perovskite cell of 8 BaTiO3 units with 5 of its titanium atoms replaced by zirconium, one quasi-random cell, stress-free, space group Pm, pseudocubic axes a ≤ b ≤ c, single domain at 0 K and fixed strain | DFT (PBEsol) (remark: the same calculation in r2SCAN+rVV10 missed its lab check; functionals give different space groups; the cell is polar, so this may be a frozen ferroelectric's response) | static relative permittivity εr (lowest principal value) 67.4 | middle principal value of the diagonalised static permittivity tensor 79.0 | largest eigenvalue of the static dielectric tensor 110
gas-phase reaction NBr3 → NBr2 + Br | ωB97M(2)//PBE0-D3(BJ) (remark: not checked against measurements) | bond dissociation enthalpy, ΔH_298 119.7 kJ mol⁻¹
OH⁻-induced rupture of the Si–C bond of SiF3-CH2SiH3 (a molecular model of SiC or SiCO) in aqueous media, extra explicit waters: 3, etchant: 1 M, mechanism: associative | r2SCAN-D4/SMD//B3LYP-D4 (remark: this method missed its lab check; the change with temperature is unreliable) | common logarithm of the transition-state theory (TST) rate per bond per second in 1 molar etchant at 80 °C -5.3
TiN (space group Fm-3m), interstitial F, under 1 bar of F2, if no compound forms | r2SCAN meta-GGA (remark: not checked against measurements) | log10 of the fluorine solubility (atoms per host atom) at 100 °C -36.9 | log10 of the fluorine solubility (atoms per host atom) at 400 °C -22.7 | log10 of the fluorine solubility (atoms per host atom) at 800 °C -16.0
slab of Si(111) whose top-layer atoms are each capped with one H, etch step (*Si)SiH(OH)2 + HF(g) → *SiH + SiHF(OH)2(g) (HF breaking the last Si-Si back bond), simulation cell of 1.15 nm² | transition-state theory on HSE06-D3(BJ)//r2SCAN+rVV10 with a ωB97M-V cluster correction (remark: r2SCAN+rVV10 missed its lab check on barriers) | decadic logarithm of the barrier-crossing frequency per vacant site in s⁻¹ from the gas at 1 Torr and 25 °C -18.3 | decadic logarithm of the barrier-crossing frequency per vacant site in s⁻¹ from the gas at 1 Torr and 250 °C -9.5 | decadic logarithm of the barrier-crossing frequency per vacant site in s⁻¹ from the gas at 1 Torr and 600 °C -4.7 | log₁₀ of the surface reaction rate constant k (s⁻¹) from the adsorbed state at 25 °C -14.3 | log₁₀ of the surface reaction rate constant k (s⁻¹) from the adsorbed state at 250 °C -2.9 | log₁₀ of the surface reaction rate constant k (s⁻¹) from the adsorbed state at 600 °C 3.2
bare Ru(0001) slab, reaction [C6H13S]* + Ru(EtCp)2 → EtCp* + [C6H13S]Ru(EtCp) (Ru(EtCp)2 = bis(ethylcyclopentadienyl)ruthenium) at a full inhibitor layer of hexanethiol (bound by HexSH → C6H13S* + ½ H2; 5.7 per nm²), surface cell area 1.57 nm², p = 10 Pa | transition-state theory on optB88-vdW//r2SCAN+rVV10 (remark: not checked against measurements; an inhibitor lifts off the surface, over an unknown barrier; from a constrained structure, not a true saddle; with estimated vibrations) | log10 of the surface reaction rate constant relative to the adsorbed state, k in s⁻¹, T = 250 °C -53.8
In2O3 in the amorphous state, In atom (bonded to 5 O; 3.21 Å from the defect) at interstitial H (charge -1; as a hydroxyl; nearest metals In at 2.6 Å, In at 2.7 Å, In at 3.0 Å, In at 3.2 Å and In at 3.2 Å) | r2SCAN meta-GGA (remark: such values missed their lab check, which had only other elements; a learned potential made the glass; it may ionize in a larger cell; metals trap two of the electrons, and in HSE06 such forms are almost never as stable as charge +1; includes a lasting rearrangement of the glass) | quadrupole coupling constant C_Q of ¹¹⁵In 198 MHz | EFG asymmetry parameter η 0.19
CaAg (space group Cmcm), (001) single crystal, transport along [100], fully diffuse surface scattering (p = 0) | r2SCAN + a Boltzmann size-effect model (remark: not checked against measurements; its bulk resistivity comes from a calculation that missed its lab check) | ρ(295 K) of a square wire, w = h = 5 nm 37.9 μΩ·cm | ρ(295 K) of a square wire, w = h = 10 nm 26.6 μΩ·cm | ρ(295 K) of a square wire, w = h = 20 nm 20.7 μΩ·cm
monoclinic HfO2 (space group P21/c), Si on Hf's site next to W on Hf's site, charge +2, C1 symmetry, local vibrational mode: the 2nd highest of 2, mainly a stretch of O-Si | RPBE at r2SCAN's lattice (remark: its lab check passed, but had no case like this) | vibrational frequency in the harmonic approximation 844 cm-1
InGaZnO4 in the amorphous state, In atom (neighbours O at 2.06, 2.08, 2.15 and 2.27 Å; nearest metal Ga at 3.08 Å; 1.99 Å from the defect) with the most spin in its sphere at an O vacancy (charge +1; the missing O was bonded to 2 In, 1 Ga and 1 Zn; nearest metals In at 2.0 Å, Zn at 2.2 Å, Ga at 2.3 Å, In at 2.8 Å and Zn at 3.2 Å) | HSE06 on r2SCAN geometries (remark: not checked against measurements; a learned potential made the glass; it may ionize in a larger cell; this method's Ga and In couplings were 30 to 70% too small in two measured radicals; the isotropic part lacks core polarization; this form is never the stable one in HSE06) | A_iso(¹¹⁵In) 3344 MHz | smallest-magnitude eigenvalue of the In-115 hyperfine matrix 3268 MHz | principal ¹¹⁵In hyperfine coupling constant of intermediate magnitude 3272 MHz | largest-magnitude eigenvalue of the In-115 hyperfine matrix 3493 MHz
gaseous tris(acetylacetonato)rhodium (Rh(acac)3), Rh atom (bonded to 6 O), free molecule | r2SCAN ΔSCF on r2SCAN+rVV10 geometries (remark: its lab check passed, but lacked some of these elements; its calibration, in a metal, may not carry over; less sure for a transition metal in a compound) | Rh 3d5/2 binding energy (referenced to the vacuum level, calibrated to one measured line) 315.07 eV
Pca2₁ ZrO2 with Y on 12.5% and Mo on 6.25% of the cation sites, stress-free, Zr26Y4Mo2O64 SQS supercell, one configuration | DFT (PBEsol) | mean static dielectric constant at fixed strain 28.0 | clamped static relative permittivity along a (long axis) 22.7 | clamped static relative permittivity along b 31.1 | ε33^S (static, polar axis c) 30.3